Calculated properties

r²SCAN+D3(BJ) run on tin diselenide (SnSe2), two-dimensional (2D) nanosheet, two layers, parallel, Se over Se finished: electron affinity (EA) = 5.27 eV